Computed values

crystal & space group & experiment & functional & result \\
\hline
TlNbO3 (thallium niobate) & #99 & - & r2SCAN+rVV10 & density 7.52 g/cm³; energy above competing phases 45 meV/atom; cohesive energy 5.83 eV/atom \\
Tm5H4F11 & #164 & - & DFT-r2SCAN & density 6.60 g/cm³; energy above competing phases 142 meV/atom \\
V9CN8 & P-6m2 & - & DFT-r2SCAN & density 6.28 g/cm³; energy above competing phases 49 meV/atom; cohesive energy 6.11 eV/atom; states at Fermi level 0.34 per eV per atom \\
TiRuIrAl & F-43m & - & DFT-r2SCAN & density 10.98 g/cm³; energy above competing phases -115 meV/atom; cohesive energy 6.51 eV/atom \\
Ge4MoReN8 & #51 & - & DFT-r2SCAN & density 7.07 g/cm³; energy above competing phases 17 meV/atom; cohesive energy 4.98 eV/atom; states at Fermi level 0.09 per eV per atom \\
BaAu2Ga2 & #139 & - & r2SCAN+rVV10 & density 9.80 g/cm³; energy above competing phases 14 meV/atom; cohesive energy 3.79 eV/atom; states at Fermi level 0.56 per eV per atom \\
InAlTe2 & #160 & - & DFT-r2SCAN & density 4.72 g/cm³; energy above competing phases 13 meV/atom; cohesive energy 3.10 eV/atom \\
CaMg(TeO3)2 & #62 & - & DFT-r2SCAN & density 4.82 g/cm³; cohesive energy 4.50 eV/atom \\
SrTiO3 (strontium titanate) & #46 & SrTiO3 (Pm-3m): density 5.117 g/cm³ (single crystal) & DFT-r2SCAN & density 5.10 g/cm³; energy above competing phases -47 meV/atom; cohesive energy 6.45 eV/atom \\
Sr2BeAl & R3m & - & r2SCAN+rVV10 & density 2.63 g/cm³; energy above competing phases 161 meV/atom; cohesive energy 2.87 eV/atom; states at Fermi level 0.60 per eV per atom \\
MgGe3P2 & #119 & - & DFT-r2SCAN & density 3.76 g/cm³; energy above competing phases 66 meV/atom; cohesive energy 3.56 eV/atom; states at Fermi level 0.01 per eV per atom \\
Sc2Nb7Ni & #123 & - & DFT-r2SCAN & density 7.33 g/cm³; energy above competing phases 74 meV/atom; cohesive energy 5.80 eV/atom; states at Fermi level 1.28 per eV per atom \\
YZr2Co2NiSb3 & #156 & - & DFT-r2SCAN & density 7.73 g/cm³; energy above competing phases 16 meV/atom; cohesive energy 4.96 eV/atom \\
Ni5SiTe2 & #139 & - & r2SCAN+rVV10 & density 7.70 g/cm³; cohesive energy 4.64 eV/atom; states at Fermi level 0.497 per eV per atom \\
ZnReN3 & #161 & - & DFT-r2SCAN & density 8.92 g/cm³; energy above competing phases 222 meV/atom; cohesive energy 4.56 eV/atom \\
HfZn & #221 & - & DFT-r2SCAN & density 11.53 g/cm³; energy above competing phases 7 meV/atom; cohesive energy 4.19 eV/atom; states at Fermi level 0.24 per eV per atom \\
CsTi4Ge2Si2Te4 & #65 & - & DFT-r2SCAN & density 5.22 g/cm³; energy above competing phases 29 meV/atom; cohesive energy 4.26 eV/atom; states at Fermi level 0.35 per eV per atom \\
TbNbO4 (terbium niobate) & #141 & - & DFT-r2SCAN & density 5.95 g/cm³; energy above competing phases 121 meV/atom \\
ZnO & F-43m & ZnO (P63mc): cohesive energy 728.18 kJ/mol (atomisation enthalpy at 298 K); ZnO (zincite, P63mc): density 5.675 g/cm³ (at STP) & DFT-r2SCAN & density 5.73 g/cm³; energy above competing phases 9 meV/atom; cohesive energy 3.78 eV/atom \\
BaCaLa2O2F6 & #160 & - & DFT-r2SCAN & density 5.13 g/cm³; energy above competing phases 32 meV/atom; cohesive energy 6.07 eV/atom \\
KNaSnSi3As6 & #2 & - & DFT-r2SCAN & density 3.84 g/cm³; energy above competing phases 11 meV/atom \\
Ir4Ge3As2Se3 & #1 & - & r2SCAN+rVV10 & density 10.67 g/cm³; energy above competing phases 8 meV/atom; cohesive energy 5.25 eV/atom \\
Ti6Si2C & #189 & - & DFT-r2SCAN & density 4.65 g/cm³; energy above competing phases 32 meV/atom; cohesive energy 5.70 eV/atom; states at Fermi level 0.36 per eV per atom \\
rhombohedral mercury titanate & #161 & - & r2SCAN+rVV10 & density 8.64 g/cm³; energy above competing phases 50 meV/atom; cohesive energy 5.00 eV/atom \\